Simulation summary

At the r2SCAN shifted to the HSE06 gap level, zircon-type LuO₄V shows a refractive index n (λ → ∞) of 2.08, a high-frequency dielectric constant of 4.31, a n(589 nm) of 2.13, a birefringence Δn at long wavelengths of 0.161, a birefringence (λ = 589 nm) of 0.175 and a Vd of 28. According to r2SCAN+rVV10 shifted to the HSE06 gap, C24H14N2 (space group P21) has a refractive index n (λ → ∞) of 1.97, a high-frequency dielectric constant of 3.87, a n(589 nm) of 2.12, a birefringence Δn at long wavelengths of 0.356, a birefringence (λ = 589 nm) of 0.449 and a Vd of 6.3. At the r2SCAN shifted to the HSE06 gap level, O₁₂Sc₂Se₄Sr (space group P1̄, #2) shows a refractive index n (λ → ∞) of 1.83, a high-frequency dielectric constant of 3.36, a n(589 nm) of 1.86, a birefringence Δn at long wavelengths of 0.123, a birefringence (λ = 589 nm) of 0.132 and a Vd of 38. According to r2SCAN+U shifted to the HSE06 gap, CoK₃N₆O₁₂ (space group Fm3̄, #202) has a refractive index n (λ → ∞) of 1.77, a high-frequency dielectric constant of 3.14, a n(589 nm) of 1.82, a Vd of 20, a lowest photon energy with direct absorption coefficient α_dir ≥ 1 μm⁻¹ of 4.57 eV and a calculated blueshift of the absorption onset from the bandgap of 0.02 eV. When it is measured, the refractive index is 1.723.